{"compound": "C5H5Br5", "space_group": "P21/c, no. 14", "method": "DFT (r2SCAN)", "non-SOC r2SCAN band gap [eV]": 3.88}
{"compound": "CaZrTi2O7", "space_group": "C2, no. 5", "method": "DFT (r2SCAN)", "non-SOC r2SCAN band gap [eV]": 4.20}
{"compound": "CH8BLiN2O", "space_group": "C2/c, no. 15", "method": "DFT (r2SCAN)", "non-SOC r2SCAN band gap [eV]": 6.11}
{"compound": "Rb2AgInAs2", "space_group": "Ibam, no. 72", "method": "DFT (r2SCAN)", "non-SOC r2SCAN band gap [eV]": 0.65}
{"compound": "CaSn2S3", "space_group": "P-3m1, no. 164", "method": "DFT (r2SCAN)", "non-SOC r2SCAN band gap [eV]": 0.68}
{"compound": "C8H6AgN3", "space_group": "P21/c, no. 14", "method": "DFT (r2SCAN)", "non-SOC r2SCAN band gap [eV]": 2.29}
{"compound": "AlCl5", "space_group": "Cm, no. 8", "method": "DFT (r2SCAN)", "non-SOC r2SCAN band gap [eV]": 2.06}
{"compound": "NaPSe4", "space_group": "Ama2, no. 40", "method": "DFT (r2SCAN)", "non-SOC r2SCAN band gap [eV]": 0.51}
{"compound": "C10H12Br2O4", "space_group": "P21/c", "method": "DFT (r2SCAN)", "non-SOC r2SCAN band gap [eV]": 2.78}
{"compound": "TlY(AsO4)2", "space_group": "I-4m2, no. 119", "method": "DFT (r2SCAN)", "non-SOC r2SCAN band gap [eV]": 2.20}
{"compound": "Ra2LaTaO6", "space_group": "C2/m", "method": "DFT (r2SCAN)", "non-SOC r2SCAN band gap [eV]": 4.03}
{"compound": "Cs4RbF5", "space_group": "I4/m", "method": "DFT (r2SCAN)", "non-SOC r2SCAN band gap [eV]": 6.12}
{"compound": "LiAcAsH", "space_group": "P4/nmm", "method": "DFT (r2SCAN)", "non-SOC r2SCAN band gap [eV]": 0.85}
{"compound": "Li3Sr2YbBiSb2", "space_group": "Amm2, no. 38", "method": "DFT (r2SCAN)", "non-SOC r2SCAN band gap [eV]": 0.08}
{"compound": "RbLaSiSe4", "space_group": "P21/m, no. 11", "method": "DFT (r2SCAN)", "non-SOC r2SCAN band gap [eV]": 2.48}
{"compound": "RaGeN2", "space_group": "Cmce, no. 64", "method": "DFT (r2SCAN)", "non-SOC r2SCAN band gap [eV]": 2.43}